Simulation summary

gas-phase reaction Rh(CH2CHCH2)3 → RhH(CH2CHCH2)2 + CH2CCH2 by ωB97M-V//PBE0-D3(BJ) (remark: not checked against measurements) → heat of reaction, ΔH, at 298 K 177.6 kJ/mol